Calculated properties

Mg4Pd3 [R-3], neutral H_i, Pd-rich environment, 28 atoms per supercell by HSE (remark: doubtful: it includes the strain energy of another functional's geometry) → E_form 0.1 eV
LiRuF6 [P312], neutral He_i, 24-atom supercell, referenced to the pure elements by r²SCAN → E_form 0.7 eV
MgPb4Se5 [C2/m], neutral Mg_Pb (site 1 of 2), 30-atom supercell, referenced to the pure elements by r²SCAN → E_form -1.3 eV
SrLa5In6 [Immm], neutral Sr_La (site 2 of 3), 24-atom supercell, referenced to the pure elements by GGA-PBEsol → E_form 0.3 eV